CuLa2LiO2Te2 in P-4m2 by DFT (r2SCAN) → volume 20.9 Å³ per atom